DFT results

When the PbOF (100) surface [C2/c] (another cut) is calculated with optB86b-vdW, the surface energy γ is 0.71 J m-2.
We ran DFT (r2SCAN) on the (102) face of zirconium niobium germanide (ZrNbGe) [Pnma] and found that its surface energy γ is 2.26 J m-2.
When the (001) face of thorium ruthenium phosphide (ThRu2P2) [I4/mmm] is calculated with DFT (r2SCAN), the surface energy γ is 1.32 J m-2.
When the intermetallic BaPtCd2 (001) surface [Cmcm] is calculated with DFT-PBE, the surface energy γ is 0.56 J m-2.
When the (0001) surface of ThAu2 [P6/mmm] is calculated with r2SCAN+rVV10, the surface energy γ is 1.49 J m-2.
We ran DFT (r2SCAN) on the (010) surface of ThRh [Cmcm] and found that its surface energy γ is 1.12 J m-2.
We ran r2SCAN+rVV10 on the half-Heusler LuPdBi (100) surface (another cut) and found that its surface energy γ is 1.34 J m-2.
We ran DFT-PBE on the (211) face of gray tin (Sn) and found that its surface energy γ is 0.57 J m-2. In experiments on Sn (I41/amd), the mean surface energy is 0.68 J/m² (solid at melting point).
We ran DFT (r2SCAN) on the (110) face of actinium cobalt ruthenium boride (Ac2CoRu3B4) [C2] (no spin) and found that its surface energy γ is 1.44 J m-2.
We ran DFT-PBE on the ordered Ba0.25Ca0.75Au (110) surface [P4/mmm] and found that its surface energy γ is 0.52 J m-2.
When the intermetallic CsIr (010) surface [Cmcm] is calculated with DFT-PBE, the surface energy γ is 0.09 J m-2.
When the (10-11) face of lead tin sulfide (PbSn2S6) [P-31m] is calculated with r2SCAN+rVV10, the surface energy γ is 0.27 J m-2.
We ran r2SCAN+rVV10 on the CsBO2 (40-1) surface [C2] (remark: perhaps lowered by a distortion) and found that its surface energy γ is 0.25 J m-2.
When the intermetallic Zr2Ga (110) surface [I4/mcm] is calculated with DFT (r2SCAN), the surface energy γ is 2.00 J m-2.
We ran DFT-PBE on the delta-AuSn (10-10) surface and found that its surface energy γ is 0.53 J m-2.
When the (110) surface of AlSbO4 [P2/c] is calculated with r2SCAN+rVV10, the surface energy γ is 2.02 J m-2.